First-principles data

- Ca2OSe (Pnma, #62): r²SCAN ΔHf -2.68 eV atom⁻¹
- Cu2Mg2O3 (I4_1/amd, #141): r²SCAN ΔHf -1.67 eV atom⁻¹